r2SCANh run on BiAsO4 in I41/a finished: net moment = 0.00 μB per atom
r2SCAN+U run on CoF8V in C2/c finished: energy of formation = -2.52 eV per atom
a fit to the RPA's screening (on r2SCAN's bands) run on Ca3Mg3N4 in P3m1 finished: inverse range of the screening = 1.30 Å⁻¹
DFT-r2SCAN run on MnCoB8 in P21212 finished: largest atomic moment = 1.17 μB, magnetisation = 0.40 T, size of the spin polarisation at Fermi level = 56 %, lead of parallel spins over the best other order = 15 meV per magnetic atom